Computed values

NbSSe, free-standing 2D crystal, two layers, parallel, Se over a hollow by PBE+D3(BJ) -> lattice constant a 3.364 Å, mean distance to the nearest neighbour 2.507 Å, height between the outermost atoms 9.312 Å, spacing of the two layers' centres 6.066 Å
PbCdSeS (space group R3m) by DFT-PBEsol -> formation energy -0.53 eV/atom
Pb₄TeSSe₂ (space group P4mm), 1 + 1 superlattice by revPBE -> electron effective mass 0.73 m_e
Ta₂Ti₂Si₃Ge (space group Pmmm), 1 + 1 superlattice by DFT-PBEsol -> density 8.440 g/cm³, mean distance to the nearest neighbour 2.575 Å, lattice constant a 3.556 Å, lattice constant b 4.526 Å, lattice constant c 7.513 Å, mean distance from Ti to its 12 nearest neighbours 2.802 Å
SnSe₂, free-standing 2D crystal, two layers, parallel, Se over Sn by rev-vdW-DF2 -> electron affinity 5.72 eV
ordered HgTe₀.₅Se₀.₅ (space group P3m1), 3 + 3 superlattice by Stillinger-Weber (force field) -> volume 30.8 Å³/atom
CsLaHfZrO₆ (space group Cm), 1 + 1 superlattice by DFT (r2SCAN) -> volume 14.5 Å³/atom
TaS₂, free-standing 2D crystal, two layers, parallel, S over S by PBE+D3(BJ) -> work function 5.92 eV
CoCu (space group P3̄m1) by MACE-MPA-0 (machine-learned potential) -> volume 11.4 Å³/atom
InGaAl2As3Sb (space group P21), 2 + 2 superlattice by DFT-PBE (remark: doubtful: it includes the strain energy of another functional's geometry) -> formation energy -0.31 eV/atom
NbNI, free-standing 2D crystal, two layers, turned 180°, I over N by PBE+D3(BJ) -> density of states within about 0.2 eV of the Fermi level 0.566 states/eV per atom, binding energy of the two layers 0.488 J/m²
HgSiN₂ (space group P3m1) by MACE-MPA-0 (machine-learned potential) -> volume 12.5 Å³/atom